DFT results

According to r2SCAN+rVV10, a top Ti atom (originally bonded to 5 O) carrying 2 dmae (the surface has 2 H on its O atoms; dmae = 2-dimethylaminoethoxide) on clean anatase TiO₂(101) (1.55 nm² slab cell) (remark: crowded by its periodic images) has an atomic charge of Ti from Bader analysis of 2.36 e, a Σq_Bader over the ligands of -0.92 e, an outward atomic displacement of Ti of 0.34 Å, a shortest Ti–surface bond length of 1.96 Å and a number of bonds anchoring the titanium atom to the surface that remain of 4. According to DFT-r2SCAN, a Ti(Ce) center in cubic cerium(IV) oxide (remark: this charge state isn't settled) has a titanium Bader net charge at a total defect charge of +4 of 2.31 e.